According to r2SCAN, HfV2B4 [Immm, #71] has a field gradient Vzz (Hf) of -5.82 ×10²¹ V/m², a field gradient's asymmetry (Hf) of 0.51, a quadrupole coupling size (Hf) of 475 MHz, a highest NQR line (Hf) of 99.0 MHz, a field gradient Vzz (V) of -3.42 ×10²¹ V/m² and a field gradient's asymmetry (V) of 0.71.
At the r2SCAN level, La4GeCBi [Cmcm, #63] shows a field gradient Vzz (Ge) of -6.34 ×10²¹ V/m², a field gradient's asymmetry (Ge) of 0.27, a quadrupole coupling size (Ge) of 30.1 MHz, a highest NQR line (Ge) of 4.98 MHz, a field gradient Vzz (C) of 1.46 ×10²¹ V/m² and a field gradient's asymmetry (C) of 0.09.
According to r2SCAN, Au4Sn2GeBi [I4/mmm, #139] has a field gradient Vzz (Bi) of 20.4 ×10²¹ V/m², a field gradient's asymmetry (Bi) of 0.00, a quadrupole coupling size (Bi) of 208 MHz and a highest NQR line (Bi) of 34.7 MHz.
At the r2SCAN level, blödite-type Na2Cd(SO4)2·4H2O shows a field gradient Vzz (Na) of -0.74 ×10²¹ V/m², a field gradient's asymmetry (Na) of 0.74, a quadrupole coupling size (Na) of 1.85 MHz, a highest NQR line (Na) of 1.01 MHz, a field gradient Vzz (Cd) of -4.15 ×10²¹ V/m² and a field gradient's asymmetry (Cd) of 0.62.
At the r²SCAN+rVV10 level, C13H9ClFNO [Cc, #9] shows a field gradient Vzz (O) of -14.5 ×10²¹ V/m², a field gradient's asymmetry (O) of 0.37, a quadrupole coupling size (O) of 8.99 MHz, a highest NQR line (O) of 2.63 MHz, a field gradient Vzz (N) of -6.96 ×10²¹ V/m² and a field gradient's asymmetry (N) of 0.38.
At the r2SCAN level, Sc2HfZnN [P4/mmm, #123] shows a field gradient Vzz (N) of -0.22 ×10²¹ V/m², a field gradient's asymmetry (N) of 0.00, a quadrupole coupling size (N) of 0.106 MHz and a highest NQR line (N) of 0.080 MHz.
According to r2SCAN, Ca2PdZn4Ge3 [P-4m2, #115] has a field gradient Vzz (Ca) of -1.11 ×10²¹ V/m², a field gradient's asymmetry (Ca) of 0.59, a quadrupole coupling size (Ca) of 1.09 MHz and a highest NQR line (Ca) of 0.226 MHz.
At the r²SCAN+rVV10 level, KSc5Po8 [C2/m] shows a field gradient Vzz (K) of 0.83 ×10²¹ V/m², a field gradient's asymmetry (K) of 0.98, a quadrupole coupling size (K) of 1.22 MHz and a highest NQR line (K) of 0.698 MHz.
At the r2SCAN level, K3Ag2PbF9 [P-3m1, #164] shows a field gradient Vzz (Ag) of -0.83 ×10²¹ V/m², a field gradient's asymmetry (Ag) of 0.00, a field gradient Vzz (Pb) of -9.30 ×10²¹ V/m² and a field gradient's asymmetry (Pb) of 0.00.
According to r2SCAN, Nd3Ga [Pm-3m, #221] has a field gradient Vzz (Ga) of 0.00 ×10²¹ V/m².
At the r²SCAN+rVV10 level, K3Pb2NpSe6 [C2/m] shows a field gradient Vzz (Pb) of -0.90 ×10²¹ V/m² and a field gradient's asymmetry (Pb) of 0.44.
According to r²SCAN+rVV10, Tl2Pb2US6 [C2/m, #12] has a field gradient Vzz (Tl) of -5.09 ×10²¹ V/m², a field gradient's asymmetry (Tl) of 0.44, a field gradient Vzz (Pb) of 2.89 ×10²¹ V/m², a field gradient's asymmetry (Pb) of 0.58, a field gradient Vzz (U) of 6.97 ×10²¹ V/m² and a field gradient's asymmetry (U) of 0.41.
According to r2SCAN, IrAsP [P21/c] has a field gradient Vzz (As) of 8.07 ×10²¹ V/m², a field gradient's asymmetry (As) of 0.83, a quadrupole coupling size (As) of 60.7 MHz, a highest NQR line (As) of 33.6 MHz, a field gradient Vzz (P) of -5.69 ×10²¹ V/m² and a field gradient's asymmetry (P) of 0.29.
According to r2SCAN, Hf6Rh5Zn [Immm, #71] has a field gradient Vzz (Zn) of -0.46 ×10²¹ V/m², a field gradient's asymmetry (Zn) of 0.96, a quadrupole coupling size (Zn) of 1.34 MHz and a highest NQR line (Zn) of 0.358 MHz.
According to r2SCAN, YScW2C3 [Cm, #8] has a field gradient Vzz (Y) of -3.29 ×10²¹ V/m², a field gradient's asymmetry (Y) of 0.12, a field gradient Vzz (Sc) of 1.00 ×10²¹ V/m², a field gradient's asymmetry (Sc) of 0.12, a quadrupole coupling size (Sc) of 5.33 MHz and a highest NQR line (Sc) of 1.14 MHz.
At the r2SCAN level, ScFe2RuC [P4/mmm, #123] shows a field gradient Vzz (Sc) of 0.37 ×10²¹ V/m², a field gradient's asymmetry (Sc) of 0.00, a quadrupole coupling size (Sc) of 1.99 MHz, a highest NQR line (Sc) of 0.427 MHz, a field gradient Vzz (Fe) of -2.42 ×10²¹ V/m² and a field gradient's asymmetry (Fe) of 0.92.
At the r2SCAN level, Sc6C2PSe3 [C2/m] shows a field gradient Vzz (C) of -0.39 ×10²¹ V/m², a field gradient's asymmetry (C) of 0.10, a field gradient Vzz (P) of -0.41 ×10²¹ V/m² and a field gradient's asymmetry (P) of 0.54.
At the r2SCAN level, Y2RuGeSi [C2/m, #12] shows a field gradient Vzz (Ru) of 3.61 ×10²¹ V/m², a field gradient's asymmetry (Ru) of 0.82, a quadrupole coupling size (Ru) of 40.1 MHz, a highest NQR line (Ru) of 10.9 MHz, a field gradient Vzz (Ge) of 9.76 ×10²¹ V/m² and a field gradient's asymmetry (Ge) of 0.42.
According to r²SCAN+rVV10, CoTeSe [P3m1, #156] has a field gradient Vzz (Se) of 4.41 ×10²¹ V/m² and a field gradient's asymmetry (Se) of 0.00.
According to r2SCAN, SrMgSi2P4 [I-4, #82] has a field gradient Vzz (Sr) of 5.88 ×10²¹ V/m², a field gradient's asymmetry (Sr) of 0.00, a quadrupole coupling size (Sr) of 43.4 MHz, a highest NQR line (Sr) of 7.23 MHz, a field gradient Vzz (Mg) of 2.46 ×10²¹ V/m² and a field gradient's asymmetry (Mg) of 0.00.
At the r2SCAN level, ScPdAs [Pnma] shows a field gradient Vzz (Sc) of -0.93 ×10²¹ V/m², a field gradient's asymmetry (Sc) of 0.86, a quadrupole coupling size (Sc) of 4.96 MHz, a highest NQR line (Sc) of 0.979 MHz, a field gradient Vzz (As) of 8.99 ×10²¹ V/m² and a field gradient's asymmetry (As) of 0.23.
At the r²SCAN+rVV10 level, C19H12N2O2S [P-1, #2] shows a field gradient Vzz (S) of -19.9 ×10²¹ V/m², a field gradient's asymmetry (S) of 0.94, a quadrupole coupling size (S) of 33.5 MHz and a highest NQR line (S) of 19.0 MHz.
According to r2SCAN, Sr3ZnRhO6 [R-3c, #167] has a field gradient Vzz (Sr) of 4.00 ×10²¹ V/m², a field gradient's asymmetry (Sr) of 0.16, a quadrupole coupling size (Sr) of 29.5 MHz, a highest NQR line (Sr) of 4.91 MHz, a field gradient Vzz (Zn) of -3.54 ×10²¹ V/m² and a field gradient's asymmetry (Zn) of 0.00.
At the r2SCAN level, Lu [P63/mmc] shows a field gradient Vzz (Lu) of 1.08 ×10²¹ V/m², a field gradient's asymmetry (Lu) of 0.00, a quadrupole coupling size (Lu) of 90.8 MHz and a highest NQR line (Lu) of 19.5 MHz.